* pristine W(100), one impact of a neutral 15 eV He atom, incident along the normal, on a line that passes 0.19 Å from W 1.5 Å below the top and 0.21 Å from W 4.7 Å below the top, slab at 0 K, depths below the host's highest atom, negative above it: r2SCAN molecular dynamics (remark: one trajectory, not a mean) distance from the projectile to the nearest atom at 0.5 fs 3.52 Å, distance from the projectile to the nearest atom at 2.9 fs 3.02 Å, distance from the projectile to the nearest atom at 5.4 fs 2.60 Å, distance from the projectile to the nearest atom at 7.9 fs 2.28 Å, distance from the projectile to the nearest atom at 10.6 fs 1.74 Å, distance from the projectile to the nearest atom at 14.2 fs 1.14 Å